Task: estimate the HSE06+BSE result for Sr$_3$Al$_2$O$_6$ in I4/mmm, #139 (+2.4% biaxial strain in the (100) plane).
Answer: E$_b$ (lowest direct exciton) 0.802 eV and index of refraction n at a wavelength of 589 nm accounting for electron-hole attraction 1.871
When unstrained Sr3Al2O6 (phase not stated) is measured, the refractive index is 1.728 (at 589 nm).

Task: estimate the WC result for Pb$_2$CaB$_6$O$_{12}$ in R$\bar{3}$, #148.
Answer: CBM effective mass 1.96 m0